Computed values

IrGe4 (space group C2/c), Ir(i)^× defect, in the iridium-rich limit, using a cell of 30 atoms by HSE (remark: doubtful: it includes the strain energy of another functional's geometry) -> energy of formation -0.35 eV
CaCO3-IIIb, V(C)^× defect (site 2 of 2), relative to the pure elements, supercell of 40 atoms by r²SCAN+D3(BJ)-ATM (remark: doubtful: it includes the strain energy of another functional's geometry) -> energy of formation 6.77 eV
MnCu2Ga (space group P4/mmm), Cu(Ga)^× defect, relative to the pure elements, supercell of 32 atoms by GGA-PBEsol -> energy of formation 1.02 eV
Zr2Ti3C5 (space group R-3m), neutral Ti vacancy (site 2 of 2), 40-atom cell, from the pure elements by r²SCAN+D3(BJ)-ATM -> energy of formation 9.87 eV
Hf2Nb2C3 (space group P-1), Nb(i)^× defect, relative to the pure elements, supercell of 35 atoms by PET-OMAD-S (machine-learned potential) -> energy of formation 6.02 eV
BaRuRhP2 (space group I-4m2), neutral B interstitial, 25-atom cell, from the pure elements by GGA-PBEsol -> energy of formation 1.02 eV
Sc4IrAl3 (space group Pmmm), Sc(Al)^× defect (next to 6 Al and 8 Sc), relative to the pure elements, supercell of 32 atoms by r²SCAN -> energy of formation 1.44 eV
Pt6AuSn (space group P4/mmm), V(Pt)^× defect (next to 2 Au, 8 Pt and 2 Sn), relative to the pure elements, supercell of 32 atoms by HSE (remark: doubtful: it includes the strain energy of another functional's geometry) -> energy of formation 0.83 eV
Pt2NiAgCu8 (space group P2/m), Ni(Pt)^× defect, relative to the pure elements, supercell of 24 atoms by HSE (remark: doubtful: it includes the strain energy of another functional's geometry) -> energy of formation 0.92 eV
SrAuSi (space group P3m1), V(Au)^× defect, relative to the pure elements, supercell of 54 atoms by GGA-PBEsol -> energy of formation 2.37 eV
Ta2NbWC2 (space group P3m1), V(Ta)^× defect (site 1 of 2), relative to the pure elements, supercell of 24 atoms by PET-OMat-S (machine-learned potential) -> energy of formation 4.52 eV
AgIn3Sb2Te2 (space group P-4m2), In(Te)^× defect, relative to the pure elements, supercell of 32 atoms by SevenNet-0 (machine-learned potential) -> energy of formation 1.11 eV
Co4Ga3Sn (space group R-3m), Co(Ga)^× defect (8-fold site), relative to the pure elements, supercell of 32 atoms by GGA-PBEsol -> energy of formation 1.12 eV
InAl5P5Sb (space group Cm), Sb(Al)^× defect (site 4 of 5), relative to the pure elements, supercell of 36 atoms by HSE (remark: doubtful: it includes the strain energy of another functional's geometry) -> energy of formation 2.62 eV
Ca2BiTaO6 (space group R-3), O(i)^× defect, relative to the pure elements, supercell of 30 atoms by GGA-PBEsol (remark: doubtful: the cells may differ in a second way, such as a distortion that only some of them made, so their differences needn't come from the stated change) -> energy of formation 0.17 eV
CaCuO2 (space group P4/mmm), F(i)^× defect, relative to the pure elements, supercell of 32 atoms by GGA-PBEsol -> energy of formation -1.28 eV
YWN3 (space group Cmcm), V(W)^× defect, relative to the pure elements, supercell of 30 atoms by GGA-PBEsol -> energy of formation 12.69 eV
Ga2AlBAs4 (space group P-42m), B(As)^× defect, relative to the pure elements, supercell of 64 atoms by rev-vdW-DF2 (remark: doubtful: it includes the strain energy of another functional's geometry) -> energy of formation 2.00 eV
La2Ni3AgSi4 (space group P-4m2), V(Ni)^× defect (4-fold site), relative to the pure elements, supercell of 30 atoms by r²SCAN -> energy of formation 1.14 eV
Ti2SiMoC4 (space group P3m1), neutral Ti-on-Mo antisite (site 2 of 2), 48-atom cell, from the pure elements by MS-B86bl (remark: doubtful: it includes the strain energy of another functional's geometry) -> energy of formation -1.51 eV
Pb2HfTiO6 (space group Cm), Pb(i)^× defect, relative to the pure elements, supercell of 30 atoms by HSE (remark: doubtful: it includes the strain energy of another functional's geometry) -> energy of formation 7.15 eV
ZrPd14Sn (space group P4/mmm), O(i)^× defect, relative to the pure elements, supercell of 32 atoms by SevenNet-l3i5 (machine-learned potential) -> energy of formation -0.12 eV
RaThN2 (space group P63/mmc), V(N)^× defect, relative to the pure elements, supercell of 32 atoms by optPBE-vdW (remark: doubtful: it includes the strain energy of another functional's geometry) -> energy of formation 2.85 eV
Sn2GeSeTe2 (space group P3m1), V(Se)^× defect (next to 3 Ge and 3 Sn), relative to the pure elements, supercell of 48 atoms by GGA-PBEsol -> energy of formation 2.25 eV